IBrCl2 [P-1] by rVV10 → bulk modulus K 14 GPa
CaBiSbTiO6 [R3] by MS1 → enthalpy of formation -2.17 eV atom⁻¹
HfPdAl2 [P4/mmm] by HSE06 → elastic tensor component C13 96.25 GPa, elastic tensor component C33 189.4 GPa, elastic tensor component C44 92.61 GPa, polycrystalline Poisson's ratio ν (Hill average) 0.277, speed of sound (longitudinal, polycrystalline) 5.180 km/s, polycrystalline shear wave velocity 2.876 km/s
Sr2H4SeS3 [Cm], -2% uniaxial strain along [001] by r²SCAN+D3(BJ) → mean atomic volume 22.2 Å^3/atom